Calculated properties

free-standing TiO2 in the rutile structure (P42/mnm, (101) slab, thickness = 6 cation layers) (2×1 cell, with 2 HCl taken up on each face per 50 Å² cell) was studied in r2SCAN+rVV10 (remark: not checked against measurements; these methods wrongly put other TiO2 phases below rutile), where its energy relative to bulk rutile (P42/mnm) and isolated HCl at 0 K equals 91.7 meV per cation.